Computed values

| formula | case | functional | remark | result |
|---|---|---|---|---|
| hexagonal gallium nitride | Ca–Sn defect pair (CaGa–SnGa), charge +1, spin 1/2, about C1 symmetry, nucleus: N with 4 Ga at 1.92 to 1.96 Å, 2.87 Å from the atom with the most spin | r2SCAN on HSE06 geometries | in a test radical the isotropic part was over 25% off the all-electron value | ¹⁴N Fermi contact hyperfine constant 4.86 MHz; ¹⁴N anisotropic hyperfine constant b (A∥ = a + 2b) 3.82 MHz |
| Y-doped tetragonal (P42/nmc) Hf0.75Zr0.25O2 with Y on 12.5% of cation sites and compensating vacancies on 3.12% of O sites | fully relaxed, single Hf21Zr7Y4O62 SQS | r2SCAN | the tetragonal cell has distorted in this method | shortest pseudocubic lattice parameter 5.119 Å; intermediate pseudocubic lattice constant 5.120 Å; longest cell edge in the pseudocubic setting 5.156 Å |
| CH2N(CH2)CH2 adsorbate on Pt(111) | - | rev-vdW-DF2 | this method missed its lab check | formation energy w.r.t. CH4(g) + NH3(g) + H2(g) 1.96 eV |
| monoclinic hafnium oxide | Ca–S defect pair (CaHf–SO), charge -1, spin 1/2, on the O site with 3 Hf at a mean 2.08 Å, about C1 symmetry, nucleus: S with 2 O at 2.35 to 2.57 Å, 3 Hf at 2.43 to 2.75 Å and 1 Ca at 2.90 Å, part of the defect and with the most spin | DD-PBE0 on HSE06 geometries | this charge is never the stable one; the isotropic part lacks core polarization | isotropic ³³S hyperfine constant 24.8 MHz; anisotropic ³³S hyperfine parameter b (A∥ = a + 2b) 62.5 MHz |